Simulation summary

Crystal & Symmetry & Case & Functional & Remark & ¹⁷O C$_Q$ [MHz] & Voronoi spin population of the atom [electrons] \\
\hline
monoclinic hafnia & - & molybdenum replacing hafnium (Mo$_{Hf}$), charge -1, spin 3/2, about C1 symmetry, nucleus: O with 3 Hf at 2.08 to 2.13 Å, 2.69 Å from the atom with the most spin & r2SCAN on HSE06 geometries & - & 1.67 & 0.051 \\
α-quartz SiO2 & P3221 & interstitial Li, charge 0, spin 1/2, about C1 symmetry, nucleus: O with 2 Si at 1.61 to 1.75 Å and 1 Li at 1.86 Å, 1.75 Å from the atom with the most spin & r2SCAN on HSE06 geometries & this charge is never the stable one; its structure isn't quite that of the measured centre & -5.01 & 0.007 \\